compound  system  functional  remark  result
CH3NH2* dissociation into CH3* and NH2* on Ru(10-11)  -  rev-vdW-DF2  not checked against measurements  energy change of the surface reaction, each species adsorbed on its own -0.82 eV
H-transfer step from adsorbed CH2CH to the Mo(110) surface, CH2CH* → C2H2* + H*  -  RPBE//rev-vdW-DF2  not checked against measurements  energy change of the surface reaction, each species adsorbed on its own -1.10 eV
C2H2* → 2 CH* on Cu(111)  -  r2SCAN+rVV10//rev-vdW-DF2  not checked against measurements  energy change of the surface reaction, each species adsorbed on its own 1.86 eV
dried amorphous SiO2, with strained, exposed Si and 1.4 free OH per nm²  reaction MoCl5 → MoCl4* + Cl* at a full inhibitor layer of aniline (bound by aniline → C6H6N* + H*; 1.4 per nm²), less one molecule per cell,, 1.45 nm² cell  optB88-vdW//r2SCAN+rVV10  not checked against measurements; one patch of a glass that a learned potential made; the slab has a lower form  reaction energy to the adsorbed products, relative to the separated reactants -2.00 eV
clean Ag(111)  etch step NF3(g) → F (on 3 Ag) + NF2 (near the surface, with no covalent bond to it) (NF3 breaking its N-F bond), 1.15 nm² slab cell  RPBE//r2SCAN+rVV10  not checked against measurements; the path was followed in a higher electronic state  reaction energy referenced to the separated reactants -0.50 eV
otherwise Cl-covered Si(001)-(2×1) with SB steps (rebonded)  reaction H* + H* → H2(g) (recombinative desorption) at two neighbouring rebonded atoms at a step's foot (Si-H and Si-H), in-plane supercell area 4.73 nm²  RPBE//r2SCAN+rVV10  not checked against measurements  energy change of reaction, final state = separated products 2.12 eV; surface reaction energy excluding product desorption 2.13 eV; desorption energy of the gaseous product -0.01 eV
Al(N(CH3)2)2I* → Al(N(CH3)2)2* + I* on the Al-terminated Al3Ta(110) surface  -  r2SCAN+rVV10//rev-vdW-DF2  this method puts whole depositions too far uphill  energy change of the surface reaction, each species adsorbed on its own 0.57 eV